Computed values

Within r2SCAN+rVV10, orthorhombic Ba2BiTaO6 (space group Pmm2) (using the Pb2BiTaO6 cell parameters) (remark: doubtful) is found to have a hole mass (harmonic mean over directions) of 1.109 m_e.
Within DFT (PBE), trigonal CdZnSeTe (space group P3m1) (biaxially strained by +1.5% in the (11-20) plane) is found to have a hole mass (harmonic mean over directions) of 0.166 m_e, an energy relative to the unstrained cell of 3.028 meV/atom and a mean in-plane stress, positive in tension of 1.160 GPa.